Calculated properties

cubic ordered Zr<sub>0.75</sub>Ti<sub>0.25</sub>O<sub>2</sub> (space group P-43m, #215) by WC (remark: doubtful) -> hole effective mass (harmonic mean over directions) 2.315 m0